Computed values

At the HSE06+D3(BJ) level, W_Hf near the amorphous HfO2/WS2 monolayer heterointerface (z = 2.8 Å into a-HfO2 (z = 0 at interface 1), bonding neighbors: 6 O) (remark: one site in one model; not converged with the cell's size; this method missed its lab check) shows an energy separation from the monolayer WS2 VBM up to the (+2/+1) transition level of 1.96 eV, an EC − ε(+2/+1) for monolayer WS2 of 0.10 eV, a (+2/+1) charge transition level above the a-HfO2 VBM of 3.24 eV and a thermodynamic transition level (+2/+1), energy below the conduction band minimum of amorphous HfO2 of 2.31 eV.